First-principles data

Task: estimate the mBEEF result for RuPt4 [I4/m].
Answer: density of electronic states g(E) within roughly 0.2 eV on either side of the Fermi level 1.185 states/eV per atom

Task: estimate the DFT-PBEsol result for TaPd [P4/nmm].
Answer: density of electronic states g(E) within roughly 0.2 eV on either side of the Fermi level 0.550 states/eV per atom and average Fermi velocity 4.489 10⁵ m/s

Q: What does HISS give for Sn2TaSe4Te2 [C2/m]?
A: The density of electronic states g(E) within roughly 0.2 eV on either side of the Fermi level is 0.299 states/eV per atom.

Q: What does DFT-PBEsol give for BaNi3Li2 [P6/mmm]?
A: The density of electronic states g(E) within roughly 0.2 eV on either side of the Fermi level is 0.461 states/eV per atom, the G_VRH is 25.79 GPa, the modulus of elasticity (Hill average) is 68.25 GPa, the elastic constant C11 is 112.5 GPa, the elastic constant C12 is 51.30 GPa and the elastic constant C13 is 34.34 GPa.